r²SCAN+rVV10 run on Si_Hf–V_O pair at the 180° domain wall lying in the (010) plane of the polar o-phase (Pca2₁) of HfO₂, no sign change of the tetragonal X_2⁻ mode, polar layers in register, net charge 0, defect at fractional positions (0, 0, 0) and (0.25, -0.25, 0.25) of the nonpolar parent, O site with CN = 3, wall area 53 Å² per defect, wall migration by the shift-inside path (O stays in its cation tetrahedron) (remark: not checked against measurements) finished: total barrier to moving the same area of domain wall with no defect present = 0.264 eV
PBEsol on r²SCAN+rVV10 geometries run on indium substituting for zinc at the 180-degree domain wall on (213̄0) in wurtzite ZnO, IDB* inversion domain boundary, kinks every 2½ unit cells, wall step by motion of these kinks, defect charge +1, 1 defect per 89 Å² of wall (remark: not checked against measurements) finished: total barrier to moving the same area of domain wall with no defect present = 0.482 eV
LDA on r²SCAN+rVV10 geometries run on Al_Zr–V_O pair at the 180° domain wall lying in the (010) plane of the polar o-phase (Pca2₁) of ZrO₂, no sign change of the tetragonal X_2⁻ mode, polar layers in register, net charge +1, defect at fractional positions (0, 0, 0) and (0.25, -0.25, -0.25) of the nonpolar parent, O site with CN = 3, wall area 54 Å² per defect, wall migration by the shift-inside path (O stays in its cation tetrahedron) (remark: not checked against measurements; may be far too low, as this method favours a form midway through the step) finished: total barrier to moving the same area of domain wall with no defect present = 0.174 eV